r2SCAN shifted to the HSE06 gap + SOC run on tetragonal LaAcO2Te (I4mm, No. 107) finished: long-wavelength index of refraction = 2.41, high-frequency relative permittivity = 5.83, refractive index at 589 nm = 2.58, optical anisotropy Δn in the long-wavelength limit = 0.126, 589 nm birefringence = 0.197, Abbe coefficient = 9.6
r2SCAN shifted to the HSE06 gap run on hexagonal LaHPo (P-6m2, No. 187) finished: long-wavelength index of refraction = 2.98, high-frequency relative permittivity = 8.87, refractive index at 589 nm = 3.37, optical anisotropy Δn in the long-wavelength limit = 0.177, 589 nm birefringence = 0.201, direct absorption edge (α = 1 μm⁻¹) = 2.54 eV
r2SCAN shifted to the HSE06 gap run on trigonal Rb2Sn2Ge2O7 (P-3m1, No. 164) finished: long-wavelength index of refraction = 1.89, high-frequency relative permittivity = 3.56, refractive index at 589 nm = 1.95, optical anisotropy Δn in the long-wavelength limit = 0.095, 589 nm birefringence = 0.131, Abbe coefficient = 17
r2SCAN+rVV10 shifted to the HSE06 gap run on triclinic C14H13N3O8 (P-1, No. 2) finished: long-wavelength index of refraction = 1.98, high-frequency relative permittivity = 3.90, refractive index at 589 nm = 2.17, optical anisotropy Δn in the long-wavelength limit = 0.830, 589 nm birefringence = 1.125, direct absorption edge (α = 1 μm⁻¹) = 2.45 eV
r2SCAN shifted to the HSE06 gap run on cubic EuGeF6 (Fm-3m, No. 225) finished: long-wavelength index of refraction = 1.42, high-frequency relative permittivity = 2.02, refractive index at 589 nm = 1.47, direct absorption edge (α = 1 μm⁻¹) = 2.45 eV, calculated onset energy in excess of the band gap Eg = 0.01 eV, direct absorption edge (α = 10 μm⁻¹) = 3.38 eV
r2SCAN+rVV10 shifted to the HSE06 gap run on triclinic C16H15IN2 (P-1, No. 2) finished: long-wavelength index of refraction = 2.04, high-frequency relative permittivity = 4.17, refractive index at 589 nm = 2.41, optical anisotropy Δn in the long-wavelength limit = 0.832, 589 nm birefringence = 1.546, direct absorption edge (α = 1 μm⁻¹) = 2.47 eV
r2SCAN+U shifted to the HSE06 gap run on monoclinic CoGeAsO6 (C2/c, No. 15) finished: long-wavelength index of refraction = 2.25, high-frequency relative permittivity = 5.05, refractive index at 589 nm = 2.56, optical anisotropy Δn in the long-wavelength limit = 0.085, 589 nm birefringence = 0.258, direct absorption edge (α = 1 μm⁻¹) = 2.34 eV
r2SCAN+rVV10 shifted to the HSE06 gap run on hexagonal RaCdOTe (P63mc, No. 186) finished: long-wavelength index of refraction = 2.34, high-frequency relative permittivity = 5.46, refractive index at 589 nm = 2.52, optical anisotropy Δn in the long-wavelength limit = 0.156, 589 nm birefringence = 0.252, direct absorption edge (α = 1 μm⁻¹) = 2.42 eV
r2SCAN+U shifted to the HSE06 gap run on tetragonal CrTiGeO6 (P42nm, No. 102) finished: long-wavelength index of refraction = 2.47, high-frequency relative permittivity = 6.09, refractive index at 589 nm = 3.06, optical anisotropy Δn in the long-wavelength limit = 0.065, 589 nm birefringence = 0.133, direct absorption edge (α = 1 μm⁻¹) = 2.10 eV
r2SCAN+rVV10 shifted to the HSE06 gap run on AgCd2AlSe4 (I-42m) finished: long-wavelength index of refraction = 2.45, high-frequency relative permittivity = 6.02, refractive index at 589 nm = 2.74, optical anisotropy Δn in the long-wavelength limit = 0.024, 589 nm birefringence = 0.070, direct absorption edge (α = 1 μm⁻¹) = 1.99 eV
r2SCAN shifted to the HSE06 gap run on TlZrTaO6 (P42nm) finished: long-wavelength index of refraction = 2.18, high-frequency relative permittivity = 4.77, refractive index at 589 nm = 2.25, optical anisotropy Δn in the long-wavelength limit = 0.074, 589 nm birefringence = 0.072, Abbe coefficient = 23
r2SCAN shifted to the HSE06 gap run on monoclinic Cu2MnSnSe2S2 (C2, No. 5) finished: long-wavelength index of refraction = 2.93, high-frequency relative permittivity = 8.60, refractive index at 589 nm = 3.32, optical anisotropy Δn in the long-wavelength limit = 0.130, 589 nm birefringence = 0.343, direct absorption edge (α = 1 μm⁻¹) = 1.13 eV
r2SCAN shifted to the HSE06 gap run on rhombohedral Na3Sr3TcO8 (R-3m, No. 166) finished: long-wavelength index of refraction = 2.17, high-frequency relative permittivity = 4.70, refractive index at 589 nm = 2.94, optical anisotropy Δn in the long-wavelength limit = 0.042, 589 nm birefringence = 0.018, direct absorption edge (α = 1 μm⁻¹) = 1.80 eV
r2SCAN+rVV10 shifted to the HSE06 gap run on trigonal KNaNpBr6 (P-31c, No. 163) finished: long-wavelength index of refraction = 1.76, high-frequency relative permittivity = 3.09, refractive index at 589 nm = 1.80, optical anisotropy Δn in the long-wavelength limit = 0.004, 589 nm birefringence = 0.004, Abbe coefficient = 22
r2SCAN shifted to the HSE06 gap run on hexagonal RbLiSeO4 (P63, No. 173) finished: long-wavelength index of refraction = 1.57, high-frequency relative permittivity = 2.48, refractive index at 589 nm = 1.59, optical anisotropy Δn in the long-wavelength limit = 0.006, 589 nm birefringence = 0.006, Abbe coefficient = 60
r2SCAN+U shifted to the HSE06 gap run on gamma-sodium ferrite finished: long-wavelength index of refraction = 1.82, high-frequency relative permittivity = 3.30, refractive index at 589 nm = 1.87, optical anisotropy Δn in the long-wavelength limit = 0.018, 589 nm birefringence = 0.022, Abbe coefficient = 21